Calculated properties

SevenNet-0 (machine-learned potential) predicts that rhombohedral KNbO3 (R3m) (at 6 GPa) has a lowest optical phonon at the zone centre (negative if imaginary) of 167.2 cm⁻¹.

PBEsol+D3(BJ) predicts that B3 ZnO (-2% equibiaxial strain in (111)) has a lowest optical phonon at the zone centre (negative if imaginary) of 420.6 cm⁻¹.

LDA gives a 2D slab of BiSbS3 a lowest optical phonon at the zone centre (negative if imaginary) of 52.66 cm⁻¹.

PET-OMAD-S (machine-learned potential) predicts that trigonal Sn3SeTe2 (P-3m1) (+2.4% equibiaxial strain in (0001)) has a lowest optical phonon at the zone centre (negative if imaginary) of -27.58 cm⁻¹.